{"formula": "Cu4LaCa2Si4", "sg": "C2/m", "case": "silver on the copper site (AgCu) (3-fold site), 1 of 12 replaced", "xc": "MS-PBEl", "remark": "doubtful: it includes the strain energy of another functional's geometry", "substitutional energy [eV]": 0.15}
{"formula": "SrPdAuGa2", "sg": "Cmme", "case": "neutral Pd-on-Ga antisite (4-fold site), 30-atom cell, from the pure elements", "xc": "rev-vdW-DF2", "remark": "doubtful: it includes the strain energy of another functional's geometry", "E_form [eV]": 0.22}
{"formula": "Mg3Ir2PdIn3", "case": "(10-10) film, about 13 Å thick (on the ordered crystal's own axes), with Hg for the outermost In", "xc": "SOGGA", "electronic density of states near the Fermi level (within about 0.2 eV) [states/eV per atom]": 0.470}
{"formula": "Mg2ZnWO6", "sg": "R3", "case": "Sb substituting for Mg (site 2 of 2), 1 in 8", "xc": "r2SCAN", "remark": "doubtful", "cell parameter along the c axis [Å]": 14.01, "average bond length at the dopant site (6 nearest neighbors) [Å]": 2.259}
{"formula": "NiMnSe2", "sg": "P-3m1", "case": "(10-10) surface, 12.6 Å thick layer", "xc": "r2SCAN", "electronic density of states near the Fermi level (within about 0.2 eV) [states/eV per atom]": 0.630, "near-E_F spin polarization [%]": -18.56, "maximum local spin moment [μB]": 4.551}
{"formula": "Al2In3P5", "sg": "C2/m", "case": "zinc on the aluminum site (ZnAl), 1 of 6 replaced", "xc": "HSE12s", "electronic density of states near the Fermi level (within about 0.4 eV) [states/eV per atom]": 0.375}
{"formula": "Al4AsP3", "sg": "Pm-3m", "xc": "r2SCAN", "cell volume per atom [Å^3/atom]": 16.6}
{"formula": "beta-Sr2SiO4", "case": "indium on the silicon site (InSi), 1 of 4 replaced", "xc": "MACE-MPA-0 (machine-learned potential)", "substitutional energy [eV]": 7.08}
{"formula": "NbCo2", "sg": "Fd-3m", "case": "In substituting for Nb, 1 in 8", "xc": "HSE06", "electronic density of states near the Fermi level (within about 0.4 eV) [states/eV per atom]": 0.472, "near-E_F spin polarization [%]": 7.21, "total magnetization of the cell [μB]": 33.54, "maximum local spin moment [μB]": 2.143}
{"formula": "Bi4In8SeS3", "sg": "C222", "xc": "PBEsol", "electronic density of states near the Fermi level (within about 0.4 eV) [states/eV per atom]": 0.317, "highest phonon frequency at q = 0 for the cell used in the calculation [1/cm]": 193.4}
{"formula": "YAgSSe", "sg": "Cmm2", "case": "neutral S-on-Se antisite, 32-atom cell, from the pure elements", "xc": "r2SCAN", "E_form [eV]": -0.25}
{"formula": "Fe2Ge", "sg": "P-62m", "case": "(10-10) surface, 11.4 Å thick layer", "xc": "r2SCAN", "magnetic moment [μB per atom]": 1.69}
{"formula": "Ge6Si5C", "sg": "Pmm2", "xc": "GFN1-xTB (tight binding)", "electronic density of states near the Fermi level (within about 0.4 eV) [states/eV per atom]": 0.086}
{"formula": "V2HfMoO8", "sg": "Cmm2", "case": "(100) surface, 9.8 Å film", "xc": "HSE06", "remark": "doubtful: it includes the strain energy of another functional's geometry", "specific surface energy [J/m²]": 0.80}
{"formula": "IrCa4", "sg": "I41/amd", "case": "(001) surface, 4.0 Å thick layer", "xc": "vdW-DF", "remark": "doubtful: it includes the strain energy of another functional's geometry", "specific surface energy [J/m²]": 0.63}
{"formula": "SrCO3", "sg": "Imm2", "case": "Si substituting for C, 1 in 8", "xc": "LDA", "remark": "doubtful: it includes the strain energy of another functional's geometry", "substitutional energy [eV]": -1.45}
{"formula": "CaPtP", "sg": "Pmc21", "case": "neutral P vacancy (site 2 of 2), 24-atom cell, from the pure elements", "xc": "PET-OMat-S (machine-learned potential)", "E_form [eV]": 2.33}
{"formula": "Co4Se7S", "sg": "R3", "xc": "PBEsol", "heat of formation [eV atom⁻¹]": -0.38}
{"formula": "Sc4Y", "sg": "C2/m", "case": "neutral scandium vacancy defect (VSc), 30-atom cell, Y-rich growth conditions", "xc": "PBEsol", "E_form [eV]": 1.70}
{"formula": "SrCsN9", "sg": "C2/c", "case": "carbon on the nitrogen site (CN) (site 2 of 5), 1 of 36 replaced", "xc": "HISS", "remark": "doubtful", "calculated largest eigenvalue gap in the neighborhood of the Fermi level [eV]": 2.947}
{"formula": "V4Ta3HfC8", "sg": "Pm", "case": "neutral carbon vacancy defect (Va_C) (site 7 of 8), 32-atom supercell", "xc": "HSEsol", "electronic density of states near the Fermi level (within about 0.4 eV) [states/eV per atom]": 0.330}
{"formula": "Zn4HgTe5", "sg": "I-4m2", "case": "(100) surface, 4.4 Å thick layer", "xc": "WC", "calculated minimum direct band gap [eV]": 2.206}
{"formula": "SrZnSi", "sg": "P-6m2", "xc": "r2SCAN", "bulk modulus B_0 [GPa]": 55}
{"formula": "ZnAg2La", "sg": "R-3m", "case": "(10-10) surface, 7.9 Å thick layer", "xc": "HSEsol+SOC", "electronic density of states near the Fermi level (within about 0.2 eV) [states/eV per atom]": 0.599}